DFT results

Q: What does HSE give for the (101̄1) surface of Al2 Au3 in R3̄m (10.5 Å thick film)?
A: The work function is 4.51 eV.